DFT results

Q: What does harmonic transition-state theory on rev-vdW-DF2 give for the reaction Mo((CH3)3CN)(N(CH3)2)* → Mo((CH3)3CN)* + N(CH3)2* on Mo(110) (remark: this method missed its lab check on barriers)?
A: The 200 °C forward rate constant, log10(k/s⁻¹) is 5.9, the 300 °C forward rate constant, log10(k/s⁻¹) is 7.2 and the 400 °C forward rate constant, log10(k/s⁻¹) is 8.1.

Task: estimate the harmonic transition-state theory on optB88-vdW//rev-vdW-DF2 result for the reaction CH3NH2* → CH3NH* + H* on Al-terminated Al3Ta(110) (remark: the same calculation in rev-vdW-DF2 missed its lab check on barriers).
Answer: 200 °C forward rate constant, log10(k/s⁻¹) 2.8, 300 °C forward rate constant, log10(k/s⁻¹) 4.7, 400 °C forward rate constant, log10(k/s⁻¹) 6.0 and log₁₀ of the surface reaction probability per collision from the gas phase at 300 °C -2.8

Task: estimate the harmonic transition-state theory on r2SCAN+rVV10//rev-vdW-DF2 result for the reaction NBN* → BN* + N* on Ir(211) (remark: the same calculation in rev-vdW-DF2 missed its lab check on barriers; the barrier may be too low, as DFT didn't follow the whole path).
Answer: 200 °C forward rate constant, log10(k/s⁻¹) 7.4, 300 °C forward rate constant, log10(k/s⁻¹) 8.3, 400 °C forward rate constant, log10(k/s⁻¹) 9.0 and log10 k$_{b}$ (s⁻¹ per site, unit coverages) at 300 °C -1.7

Q: What does harmonic transition-state theory on r2SCAN+rVV10//rev-vdW-DF2 give for the conversion of adsorbed C$_{2}$H$_{2}$ and adsorbed oxygen into adsorbed CHC and adsorbed OH on Rh(211) (remark: the same calculation in rev-vdW-DF2 missed its lab check on barriers; the slab's lower magnetic state isn't used)?
A: The common logarithm of the rate constant of the forward reaction in s⁻¹ per site, at 200 °C and unit coverages is 0.4, the common logarithm of the rate constant of the forward reaction in s⁻¹ per site, at 300 °C and unit coverages is 2.7, the common logarithm of the rate constant of the forward reaction in s⁻¹ per site, at 400 °C and unit coverages is 4.3 and the log10 k$_{b}$ (s⁻¹ per site, unit coverages) at 300 °C is -3.3.